Computed values

When trigonal SrMgZnSb2O8 (P3, No. 143) is calculated with r²SCAN (remark: doubtful), the directional harmonic mean hole mass ⟨1/mh*⟩⁻¹ is 6.151 m₀.

We ran PBEsol+D3 on orthorhombic Rb3Li3ZnCd2S6 (F222, No. 22) and found that its directional harmonic mean hole mass ⟨1/mh*⟩⁻¹ is 0.917 m₀.

When monoclinic ordered Al0.75In0.25Se (Cm, No. 8) is calculated with r2SCAN+D3(BJ), the directional harmonic mean hole mass ⟨1/mh*⟩⁻¹ is 0.433 m₀ and the energy of mixing ΔE_mix (reference states: InSe and AlSe, both in space group P63/mmc) is 3.422 meV per atom.

When monoclinic CaMgTaN3 (P21/m, No. 11) is calculated with r²SCAN, the directional harmonic mean hole mass ⟨1/mh*⟩⁻¹ is 0.821 m₀.

When orthorhombic Li2SiTeSe2 (Cmc21, No. 36) is calculated with r²SCAN (remark: doubtful), the directional harmonic mean hole mass ⟨1/mh*⟩⁻¹ is 0.537 m₀.

We ran GGA-PBEsol on Rb2PbCd2Se4 (C2/m) (remark: doubtful) and found that its directional harmonic mean hole mass ⟨1/mh*⟩⁻¹ is 0.995 m₀.

When monoclinic In3GaAl3N7 (Cm, No. 8) is calculated with r²SCAN (remark: doubtful), the directional harmonic mean hole mass ⟨1/mh*⟩⁻¹ is 0.857 m₀.

We ran r2SCAN+D4 on a two-dimensional structure of rhombohedral BiSbSeTe2 (R-3m, No. 166) (1 layer) and found that its directional harmonic mean hole mass ⟨1/mh*⟩⁻¹ is 0.302 m₀.

We ran LDA+SOC on monoclinic ordered In0.5Al0.25Ga0.25Se0.75Te0.25 (Pm, No. 6) and found that its directional harmonic mean hole mass ⟨1/mh*⟩⁻¹ is 0.181 m₀.

We ran WC on monoclinic CsAuClF2 (C2/m, No. 12) (remark: doubtful) and found that its directional harmonic mean hole mass ⟨1/mh*⟩⁻¹ is 3.376 m₀.

When BeCd2HgTe4 (I-42m) is calculated with r²SCAN, the directional harmonic mean hole mass ⟨1/mh*⟩⁻¹ is 0.215 m₀, the Hill shear modulus is 18.40 GPa, the Young's modulus E in the Hill approximation is 48.51 GPa, the C11 is 59.97 GPa, the C12 is 36.50 GPa and the C13 is 36.73 GPa.

We ran r2SCAN+D3(BJ) on Ba3SiS3O2 (Cmm2) (remark: doubtful) and found that its directional harmonic mean hole mass ⟨1/mh*⟩⁻¹ is 0.675 m₀.

When monoclinic BaAgSbSe3 (P21/m, No. 11) is calculated with optB88-vdW (remark: doubtful), the directional harmonic mean hole mass ⟨1/mh*⟩⁻¹ is 0.909 m₀.

We ran r²SCAN on hexagonal SrCa5Se6 (P-62m, No. 189) and found that its directional harmonic mean hole mass ⟨1/mh*⟩⁻¹ is 0.393 m₀ and its energy of mixing ΔE_mix (reference states: CaSe and SrSe, both in space group P63/mmc) is 6.955 meV per atom.

When orthorhombic ordered Cs0.25Rb0.75CO (Amm2, No. 38) is calculated with GGA-PBEsol (remark: doubtful), the directional harmonic mean hole mass ⟨1/mh*⟩⁻¹ is 2.662 m₀.

When cubic SnZn3S4 (P-43m, No. 215) is calculated with HISS+SOC, the directional harmonic mean hole mass ⟨1/mh*⟩⁻¹ is 0.783 m₀.

When cubic ordered Cs0.5Rb0.5NbN2 (F-43m, No. 216) is calculated with DFT-LDA (remark: doubtful), the directional harmonic mean hole mass ⟨1/mh*⟩⁻¹ is 0.470 m₀.

When rhombohedral CaHgBr2 (R-3m, No. 166) is calculated with r2SCAN+SOC, the directional harmonic mean hole mass ⟨1/mh*⟩⁻¹ is 1.510 m₀.

We ran r²SCAN on orthorhombic ordered Mg0.75Zn0.25Se0.625S0.125Te0.25 (Fmm2, No. 42) (remark: doubtful) and found that its directional harmonic mean hole mass ⟨1/mh*⟩⁻¹ is 0.708 m₀.

We ran HISS on a two-dimensional structure of rhombohedral VTe2H (R3m, No. 160) (2 layers) (remark: doubtful) and found that its directional harmonic mean hole mass ⟨1/mh*⟩⁻¹ is 0.328 m₀.

When CsTiSeS2 (P-1) is calculated with r²SCAN, the directional harmonic mean hole mass ⟨1/mh*⟩⁻¹ is 1.336 m₀.

We ran r2SCAN+SOC on tetragonal ordered CuIn0.5Al0.5Te2 (I-42m, No. 121) and found that its directional harmonic mean hole mass ⟨1/mh*⟩⁻¹ is 0.191 m₀.

When tetragonal Sc4Li3AgSe8 (I-4, No. 82) is calculated with GGA-PBEsol, the directional harmonic mean hole mass ⟨1/mh*⟩⁻¹ is 1.298 m₀ and the energy of mixing ΔE_mix (reference states: ScAgSe2 and ScLiSe2, both in space group P-421m) is 1.571 meV per atom.

We ran r²SCAN on orthorhombic ordered Cd0.75Hg0.25Se0.25S0.75 (Amm2, No. 38) and found that its directional harmonic mean hole mass ⟨1/mh*⟩⁻¹ is 0.229 m₀, its Hill shear modulus is 15.89 GPa, its Young's modulus E in the Hill approximation is 43.68 GPa, its energy of mixing ΔE_mix (reference states: Cd3HgS4 and Cd3HgSe4, both in space group Amm2) is 0.958 meV per atom, its νH is 0.374 and its longitudinal wave velocity of the polycrystalline aggregate is 3.759 km/s.